Calculated properties

HSE06 gives an O vacancy near the interface of SiO2 on Si3N4 (model 2) (distance to interface 1 = 2.2 Å, in a-SiO₂, Si coordination number 2) (remark: one site in one model; one charge is only metastable; this method missed its lab check) an E_t − E_v (+1/0), a-Si₃N₄ of -0.08 eV, a trap level (+1/0) below E_C of a-Si₃N₄ of 4.52 eV, an E_t − E_v (+1/0), a-SiO₂ of 2.64 eV and a trap level (+1/0) below E_C of a-SiO₂ of 4.83 eV.